According to r2SCAN+rVV10, D019 Co$_3$Pt has a density of states within about 0.2 eV of the Fermi level of 0.551 states/eV per atom, a spin polarisation near the Fermi level of -52.27 % and a largest spin moment on one atom of 2.012 μB.
At the vdW-DF3-opt1 level, an ordered Hf$_{0.5}$Ti$_{1.5}$Cu(110) slab (space group P4mm) (8.4 Å film) shows a density of states within about 0.2 eV of the Fermi level of 1.398 states/eV per atom.
According to HSEsol, a Pt$_5$Sc$_2$Zn(100) slab (space group Pbam) (5.6 Å film) has a density of states within about 0.2 eV of the Fermi level of 0.331 states/eV per atom.
According to GGA-PBEsol, a CoPRh(100) slab (space group P4/nmm) (8.7 Å film) has a density of states within about 0.2 eV of the Fermi level of 1.008 states/eV per atom.
At the HSE level, Dy2Pd2Cd (space group P4/mbm) shows a density of states within about 0.2 eV of the Fermi level of 0.483 states/eV per atom, a spin polarisation near the Fermi level of 11.69 % and a largest spin moment on one atom of 5.063 μB.
According to GGA-PBEsol, a MnSb$_2$Sr(101) slab (space group P4/nmm) (4.1 Å film) (remark: not the ground state) has a density of states within about 0.2 eV of the Fermi level of 0.537 states/eV per atom, a spin polarisation near the Fermi level of -31.58 % and a largest spin moment on one atom of 3.408 μB.
At the GGA-PBEsol level, the (110) surface of TiNb (space group P4/mmm) (9.7 Å film) shows a density of states within about 0.2 eV of the Fermi level of 1.615 states/eV per atom.
At the rev-vdW-DF2 level, an Ir$_5$Pt(100) slab (space group Cmmm) (7.7 Å film) (remark: doubtful) shows a density of states within about 0.2 eV of the Fermi level of 1.394 states/eV per atom.